Calculated properties

| crystal | symmetry | functional | remark | result |
|---|---|---|---|---|
| K5AgO2Te | P4/mmm, no. 123 | PET-MAD-S 1.6 (machine-learned potential) | without LO-TO splitting | maximum zone-center phonon frequency (no LO-TO splitting) 546 cm-1 |
| ZrPt3 | I4/mmm, no. 139 | hybrid DFT (HSE06) | - | calculated band gap 0.00 eV |
| K5Br4I | C2/m | DD-PBE0 | - | calculated E_g (direct) 6.553 eV |
| MnFeCo3Ni2Pd | P-1 | DFT (r2SCAN) | - | average volume per atom 11.9 Å3/atom |